First-principles data

At the rev-vdW-DF2 level, the surface reaction CHCHCHC(a) → CHCHC(a) + CH(a) on ZrSi2(021) terminated by Si (cell with c < a < b) (remark: not checked against measurements) shows a ΔEr (each adsorbed species calculated separately) of -0.64 eV.
At the rev-vdW-DF2 level, an isolated Ir adatom on the clean, Ti-terminated TiN(111) surface (remark: the same calculation in r2SCAN+rVV10 missed its lab check on barriers; the program warned about an electronic state) shows a minimum activation energy for surface diffusion by hopping of 0.311 eV.
According to PBEsol ΔSCF on r2SCAN+rVV10 geometries, a surface O atom (bonded to Zn and Ga, and to C of the adsorbate; 0.4 Å below the adsorbate-free surface's top heavy atom) beside intact adsorbed CF2 on amorphous InGaZnO4 with 6.9 OH groups/nm² (adsorbed at an areal density of 0.86/nm²) (remark: its lab check passed, but had no case like this; one small patch, and a learned potential made the glass; the surface is metastable, as it has a lower form; a bond of the surface opens) has an O 1s core-level binding energy (CLBE, from the surface's pre-adsorption vacuum level, aligned to one measured peak) of 536.79 eV and a ΔBE(O 1s) vs. the substrate peak of 2.15 eV.
At the TASK on r2SCAN geometries level, the cubic stacking band of 4 layers on (0001) in InP (No. 186) (both boundaries taken together, periodic images 55 Å apart) (remark: not checked against measurements) shows a calculated band gap of the perfect crystal of 1.904 eV.
At the RPBE//rev-vdW-DF2 level, CHNH2* → CNH2* + H* on Si-terminated TiSi(210) (b < c < a) (remark: not checked against measurements) shows a ΔEr (each adsorbed species calculated separately) of 0.48 eV.
At the r2SCAN+rVV10 level, a C atom (bonded to H, C and N, and to Ir of the surface) of intact adsorbed pyrrole on (2×2) phase of fcc-site O on Ir(111) at 1/4 ML coverage (adsorbed at an areal density of 0.98/nm²) (remark: a bond of the surface opens) shows an internuclear distance of the carbon-hydrogen bond of 1.08 Å, a d(C–C) of 1.42 Å, an internuclear distance of the carbon-nitrogen bond of 1.46 Å, a C–Ir bond length to the surface of 2.16 Å and a perpendicular height above the outermost heavy atom of the adsorbate-free substrate of 0.9 Å.
At the PBEsol ΔSCF on r2SCAN+rVV10 geometries level, a Cl atom (in Cl2HSi; bonded to Si; one of 2 alike) of the adsorbed product of the step Si-H* + SiHCl3 → Si-SiHCl2* + HCl on H-covered Si(100)-p(2×1) with all dimers doubly occupied (one H per dimer Si) (adsorbed at an areal density of 0.85/nm²) (remark: its lab check passed, but had no case like this; the product may have lower forms) shows a Cl 2p3/2 core-level binding energy (CLBE, from the surface's pre-adsorption vacuum level, aligned to one measured peak) of 204.40 eV.
According to r2SCAN+rVV10, butanethiol adsorbed on molybdenum (110) surface with an ordered (2×1) oxygen adlayer in three-fold hollows at half-monolayer coverage (1.12 nm² surface unit cell) has a shortest adsorbate–surface S–Mo distance (S of the adsorbate, Mo of the surface) of 2.59 Å and a total Bader charge of the adsorbed molecule of 0.12 e.
According to r2SCAN+rVV10, tetragonal (P42/nmc) Hf0.5Zr0.5O2 with Ge on 6.25% of the cation sites (clamped to the polar phase's (111) plane at -3% biaxial strain, in its own lowest orientation, one quasi-random Hf15Zr15Ge2O64 cell) (remark: this method missed its lab check; the tetragonal cell is distorted, and is tetragonal only on average) has a tr(ε^S)/3 (static, relative) of 28.7, a static κ normal to the film at fixed strain, fourfold axis about 55° off the film normal of 28.7, a minimum principal static dielectric constant (clamped, constant strain) of 17.3, a middle principal static relative permittivity at fixed strain of 33.7 and a largest principal static dielectric constant at fixed strain of 35.2.
At the PW6B95-D3(BJ)//ωB97X-D3(BJ) level, the product complex of the gas-phase ligand exchange IrCl(CO)3 + BH3 → IrH(CO)3 + BH2Cl (singlet) (remark: not checked against measurements) shows an enthalpy change from the free reactants at 298 K of -97.7 kJ mol⁻¹.
At the hybrid DFT (HSE06) level, Ga0.75Sc0.25N (wurtzite), Gd content 2.08% of cation sites (zero stress, one Ga35Sc12GdN48 special quasirandom structure (SQS)) (remark: not checked against measurements) shows an electromechanical coupling coefficient k_t² of 7.3 %.
At the transition-state theory on ωB97M-V//r2SCAN+rVV10 level, the reaction Mo(cht)(CO)2* + H2 → Mo(cht)(CO)(H2)* + CO on a-Si3N4 with 4.3 NH2 and 4.3 NH groups per nm² after chemisorption of Mo(cht)(CO)3 as Mo(cht)(CO)2* with loss of CO (surface cell area 1.16 nm², p = 10 Pa) (remark: not checked against measurements; its edge-sharing tetrahedra may be unusually reactive; one patch of a glass that a learned potential made; the slab has a lower form; with estimated vibrations) shows a log10 of the first-order rate constant for reaction of the adsorbed species, in s⁻¹, at 250 °C of -6.3.
At the PBEsol on HSE06 geometries level, N_i in wurtzite GaN (No. 186) (charge 0, spin 1/2, about Cs symmetry, nucleus: Ga with 4 N at 1.90 to 1.93 Å, 1.9 Å from the atom with the most spin) (remark: the isotropic part lacks core polarization) shows an A_iso(⁶⁹Ga) of -63.2 MHz and an axial hyperfine coupling constant b of ⁶⁹Ga (with A∥ = a + 2b) of -3.43 MHz.
At the binary-encounter-Bethe (BEB) theory on Hartree-Fock orbitals with an ωB97M-V threshold level, gaseous Ta(OEt) (name: ethoxotantalum) (remark: not checked against measurements; Hartree-Fock's electronic state may differ from DFT's) shows a total electron-impact ionization cross section at 50 eV of 12.2 Å², a total electron-impact ionization cross section at 70 eV of 12.5 Å², a total electron-impact ionization cross section at 100 eV of 12.0 Å², a total electron-impact ionization cross section at 200 eV of 9.43 Å², a total electron-impact ionization cross section at 500 eV of 5.52 Å² and a total electron-impact ionization cross section at 1000 eV of 3.35 Å².
At the HSE06-D3(BJ)//r2SCAN+rVV10 with a ωB97M-V cluster correction level, the reaction O-Si(OEt)3* + H → O-Si(OEt)2(OCHMe)* + H2 (hydrogen abstraction by a radical; following O-H* + Si(OEt)4 → O-Si(OEt)3* + EtOH; the grafted Si is bonded to one O of the surface) on (101) surface of α-cristobalite SiO2 with 4.9 Q³ silanols per nm² (1.63 nm² surface cell) (remark: not checked against measurements; no other adsorption site was searched) shows an E(pre-reaction complex) − E(surface) − E(gas-phase reactant) of 0.09 eV.
According to r2SCAN+rVV10, a surface O atom (bonded to 3 Al; 3.7 Å below the adsorbate-free surface's top heavy atom) beside intact adsorbed AlEt3 on amorphous Al2O3 with 7.2 F per nm² (coverage 0.90 per nm²) (remark: one small patch, and a learned potential made the glass; the surface is metastable, as it has a lower form; partly dissociated, with a bond stretched by over 18%; a bond of the surface opens) has a minimum O–Al bond length of 1.78 Å and a maximum bond distance r_max(O–Al) of 1.86 Å.
According to DFT-PBEsol, ZrO2 (polar orthorhombic, Pca2_1) co-doped with Gd on 6.25% and Ti on 3.12% of cation sites, with charge-compensating vacancies on 1.56% of the O sublattice (zero stress, one Zr29Gd2TiO63 special quasirandom structure (SQS)) (remark: not checked against measurements) has a unit-cell edge length a of 5.255 Å, a b-axis lattice parameter of 5.077 Å and a lattice parameter c of 5.099 Å.
According to transition-state theory on optB88-vdW//r2SCAN+rVV10, (cyclopentadienyl)tris(dimethylamido)hafnium adsorbed on a full inhibitor layer of 1-octanethiol (bound by OctSH → C8H17S* + ½ H2; 6.1 per nm²) on bare Cu(111) surface (surface cell area 1.48 nm², p = 10 Pa) (remark: not checked against measurements; with estimated vibrations) has a log₁₀ of the equilibrium fractional surface coverage of the undissociated molecule at 250 °C, reactions excluded of -9.2.
At the rev-vdW-DF2 level, Cp adsorbed on Ni/Si-terminated NiSi(111) precovered with 13.0 Si per nm² (1.16 nm² surface supercell) shows a smallest bond length between C of the adsorbate and Si of the surface of 1.93 Å and a longest C-C bond length in the adsorbate of 1.56 Å.
At the rev-vdW-DF2 level, N2H4* dissociation to NH2NH* + H* on the HfN(100) surface exposing both Hf and N (remark: the barrier may be too low, as DFT didn't follow the whole path) shows a dTS(N-H), breaking bond of 1.39 Å, a modulus of the imaginary harmonic frequency of the transition structure on a rigid slab of 937 cm⁻¹, a net QTAIM charge on the adsorbate in the transition state of -0.18 e and a ZPE difference between transition state and initial state of -0.16 eV.
At the r2SCAN+rVV10 level, Ru(0001) covered by one pseudomorphic Cu monolayer (remark: the added element's arrangement is assumed) shows a WF of 4.68 eV.
According to PBE0-D3(BJ)//ωB97X-D3(BJ), the gas-phase dissociative ionization e⁻ + Sn(OH)(acac) → Sn(acac)⁺ + OH + 2 e⁻ (acac: acetylacetonato) (remark: not checked against measurements) has a thermodynamic threshold energy at 0 K of 9.55 eV.
According to DFT (r2SCAN), an O atom (bonded to 3 In and 1 Zn; to 4 In without the defect; 3.74 Å from the defect) at interstitial H (charge -1; as a hydroxyl; nearest metals In at 2.6 Å, In at 2.7 Å, In at 2.7 Å, Zn at 2.9 Å and Zn at 3.1 Å) in amorphous ternary oxide containing indium and zinc in a mole ratio of 1 to 1 (remark: such values missed their lab check; a learned potential made the glass; metals trap two of the electrons, and in HSE06 such forms are almost never as stable as charge +1; includes a lasting rearrangement of the glass) has a ¹⁷O quadrupolar coupling constant C_Q of 2.98 MHz and an EFG asymmetry parameter η of 0.43.
At the HSE06 on r2SCAN geometries level, silicon hopping between interstitial positions in AlV2C (No. 194) (remark: not checked against measurements; a hybrid on so coarse a k-mesh is unreliable in a metal) shows a migration barrier within the (001) plane of 0.39 eV.